Computed values

With MVS, we obtain for SrAgIn (Imm2) (-2.25% biaxial strain in the (001) plane) an average DOS within approximately ±0.2 eV of the Fermi level of 0.539 states/eV per atom.

Calculations on WC-type niobium(III) nitride (#187) (under biaxial strain of -3% in the (10-10) plane) with PBEsol+DMFT yield a maximum long-time d-shell magnetic moment in the paramagnetic phase of 0.058 μB, a maximum equal-time d-shell moment of 1.562 μB and a quasiparticle mass enhancement of 1.062.

With DFT-LDA, we obtain for tetragonal LaP2O4I (#123) a volume of 14.6 Å3/atom.

With GGA-PBEsol, we obtain for monoclinic Zn5S3Te2 (#5) an E_f of -0.62 eV per atom.

Calculations on Y4Sc2WO12 (P1) with r²SCAN (remark: doubtful) yield a reciprocal of the direction-averaged inverse hole effective mass of 3.157 m_e.

Calculations on tetragonal Li2HgI4 (#111) with HSE06@PBE yield a computed bandgap of 2.55 eV.

Calculations on tetragonal NiIn4Cu2 (#139) with HSE yield an E_f of -0.04 eV per atom.

With HSE, we obtain for ZrRhPdAu (Pmmm) (+1.6% uniaxial strain along [010], other dimensions held) a lowest zone-center optical phonon frequency (negative if imaginary) of 105.2 cm^-1.

With GGA-PBEsol, we obtain for orthorhombic VCrPt4 (#47) a K_0 of 266 GPa.

With r²SCAN, we obtain for KCP (Cc) an E_f of 0.43 eV per atom.

Calculations on rhombohedral Ba2AuCu2 (#166) (keeping the Ba2RhCu2 lattice) with SOGGA yield an average DOS within approximately ±0.2 eV of the Fermi level of 0.762 states/eV per atom.

Calculations on cubic ZrIrCuIn (#216) with rSCAN yield an E_f of -0.50 eV per atom.

Calculations on monoclinic K2YBiS4 (#10) with r²SCAN yield a lowest zone-center optical phonon frequency (negative if imaginary) of 54.43 cm^-1.

With HSE06+BSE, we obtain for RbAsS2 (Cc) (+2% biaxial strain in the (010) plane) an exciton binding energy (lowest direct state) of 1.025 eV and a lowest bright exciton energy of 1.841 eV.

With r²SCAN, we obtain for triclinic In2AlGaB2N6 (#1) a computed bandgap of 1.94 eV.

With MGGAC, we obtain for monoclinic BiGaO3 (#8) (under biaxial strain of -1% in the (001) plane) a computed direct band gap of 3.502 eV.

Calculations on ZrSiC2 (P3m1) (+2.4% biaxial strain in the (0001) plane) with HSE yield a computed bandgap of 1.69 eV.

Calculations on BaTeF6 (C2/m) with r²SCAN yield a Debye temperature (elastic) of 198.7 K.

With HSE, we obtain for orthorhombic CoCuAl2 (#44) a computed bandgap of 0.00 eV.

With GGA-PBEsol, we obtain for orthorhombic ScZnAlO4 (#74) a lowest zone-center optical phonon frequency (negative if imaginary) of 129.3 cm^-1, an average electronic part of the relative permittivity of 4.090, a Tr(κ_L)/3 at 300 K of 14.56 W/(m·K), an orientation-averaged phonon thermal conductivity at 300 K for isotopically pure material of 14.75 W/(m·K) and a polarization-averaged long-wavelength refractive index of 2.022.

With HSE, we obtain for rhombohedral MgZn4Se2Te3 (#160) (uniaxial [1-100] strain of -1%) a lattice parameter a of 4.227 Å, a c-axis length of 52.63 Å, a density ρ of 5.021 g/cm³, a mean distance to the closest neighbouring atom of 2.566 Å, a shortest Mg nearest-neighbour distance of 2.707 Å and a maximum first-shell bond length around magnesium of 2.793 Å.

Calculations on CuSi2P3 (Imm2) (-1% biaxial strain in the (100) plane) with r²SCAN (remark: without LO-TO splitting) yield an ω_max(Γ) of 539 cm^-1.

Calculations on orthorhombic HgZn3SeTe3 (#25) with Stillinger-Weber (force field) yield a K_0 of 58 GPa.

With HSE, we obtain for RuAsTe (P21/c) a shortest Te nearest-neighbour distance of 2.648 Å and a maximum first-shell bond length around tellurium of 2.678 Å.